First-principles data

compound, symmetry, theory, result
orthorhombic Sc4Se3S, Cmmm, DFT (r2SCAN), plasma energy 3.6 eV; root mean square Fermi speed 0.44 ×10⁶ m/s; coupling weighted logarithmic mean phonon energy 15 meV; coupling weighted root mean square phonon energy 18 meV; lambda times mean square phonon energy 190 meV²; phonon energy below which half of lambda lies 16 meV
orthorhombic Zr3GeN, Cmcm, DFT (r2SCAN), plasma energy (a) 4.4 eV; plasma energy (b) 2.2 eV; plasma energy (c) 2.7 eV
tetragonal palladium thallium arsenide Pd5TlAs, P4/mmm, DFT (r2SCAN), plasma energy 3.2 eV; root mean square Fermi speed 0.66 ×10⁶ m/s; coupling weighted logarithmic mean phonon energy 12 meV; coupling weighted root mean square phonon energy 15 meV; lambda times mean square phonon energy 27 meV²; phonon energy below which half of lambda lies 13 meV
orthorhombic ThRu intermetallic, Cmcm, DFT (r2SCAN), plasma energy 4.3 eV; root mean square Fermi speed 0.52 ×10⁶ m/s; states of both spins at Fermi level 0.57 per eV per atom; electron phonon coupling lambda 0.46; transport electron phonon coupling 0.45; phonon energy below which half of the transport coupling lies 11 meV